According to DFT (r2SCAN), tetragonal Sr2SnNbO6 (P4/mmm, tetragonal) has a V/N of 13.4 A^3/atom.
At the DFT-PBEsol level, MoAlGe (P3212) (+2.4% biaxial strain in the (0001) plane) shows a V/N of 15.4 A^3/atom.